First-principles data

crystal; case; functional; remark; (+1/0) charge transition level above the VBM of amorphous ZrO2 [eV]
interstitial-type O defect near the boundary of non-crystalline ZrO2 on non-crystalline Al2O3; within amorphous ZrO2, 5.3 Å off interface 1, attached to 3 Zr in charge state q = +2, to 3 Zr in charge state q = -2; HISS; "one site in one model; a metastable level in HSE06; the glass itself may hold the carrier; its depth differs with its charge; the same calculation in HSE06 missed its lab check"; 0.85